Fe1 O6 Pb2 Zn1 (R3), ε_[0001] = +3%, uniaxial by DFT-PBEsol (remark: doubtful) → E_strain 3.873 meV per atom, stress along the uniaxial loading direction (positive for tension) 3.571 GPa
Cu1 Hf2 Ir1 Ti2 (P4/mmm), (001)-plane biaxial strain: -1.2% by PET-OMat-S (machine-learned potential) → E_strain 2.398 meV per atom, average in-plane stress (σ_xx + σ_yy)/2 (tensile > 0) -1.941 GPa